Simulation summary

vanadium monoarsenide in No. 63 was studied in r²SCAN, where its mean atomic volume equals 16.4 A^3/atom.